CoAg2Al (P3m1, no. 156), no spin; DFT-r2SCAN (remark: doubtful: it includes the strain energy of another functional's geometry); ΔE vs. the FM-initialized calculation: 321.9 meV per Co atom
fcc Co, no spin; WC (remark: doubtful: it includes the strain energy of another functional's geometry); ΔE vs. the FM-initialized calculation: 123.5 meV per Co atom
Co8Si3Ge (Pm), no spin; DFT-PBE (remark: doubtful: it includes the strain energy of another functional's geometry); ΔE vs. the FM-initialized calculation: 4.19 meV per Co atom
L10 CoPt, spins alternating (110) planes; DFT-PBE (remark: doubtful: it includes the strain energy of another functional's geometry); ΔE vs. the FM-initialized calculation: 352.4 meV per Co atom
TaNbCo4 (P-6m2), no spin; DFT-r2SCAN (remark: doubtful: it includes the strain energy of another functional's geometry); ΔE vs. the FM-initialized calculation: 59.31 meV per Co atom
tetragonal La2CoO4 (I4/mmm, no. 139), no spin; DFT-PBEsol; ΔE vs. the FM-initialized calculation: 155.9 meV per Co atom
Co3Pd2 (I4/mmm, no. 139), spins alternating (100) planes; DFT (LDA) (remark: doubtful: it includes the strain energy of another functional's geometry); ΔE vs. the FM-initialized calculation: 134.7 meV per Co atom
CoAg2Al3 (P3m1), no spin; DFT (LDA) (remark: doubtful: it includes the strain energy of another functional's geometry); ΔE vs. the FM-initialized calculation: -6.23 meV per Co atom
GeCo (Pm-3m), no spin; DFT-PBE; ΔE vs. the FM-initialized calculation: 65.64 meV per Co atom
LiCo2 (P63/mmc, no. 194), no spin; DFT-PBE (remark: doubtful: it includes the strain energy of another functional's geometry); ΔE vs. the FM-initialized calculation: 209.5 meV per Co atom
WCo3 (Pmmm, no. 47), no spin; DFT-PBE (remark: doubtful: it includes the strain energy of another functional's geometry); ΔE vs. the FM-initialized calculation: 57.19 meV per Co atom
melilite-type Ba2CoSi2O7, spins alternating (100) planes; DFT-PBE (remark: doubtful: it includes the strain energy of another functional's geometry); ΔE vs. the FM-initialized calculation: -9.76 meV per Co atom